DFT results

Q: What does a mean-field microkinetic model on optB88-vdW//rev-vdW-DF2 (worse than guessing on published processes) give for thermal ALD of Ru on Ru(0001) from Ru(cod)(CO)3, then N2O (doses: 10 Pa for 2 s then 100 Pa for 10 s, with 5 s purges, cod: 1,5-cyclooctadiene) (remark: this model missed its lab check; the model has no sink for the precursor's carbon, so any that stays limits growth; self-limited growth; the cycles swing, perhaps falsely, and their mean is taken)?
A: The net growth per cycle (GPC) of Ru at 400 °C is 1.2 atoms/nm².